{"formula": "orthorhombic Cu₂Sc₂O₅", "sg": "Pna2₁", "xc": "HSE06", "calculated Eg [eV]": 3.53}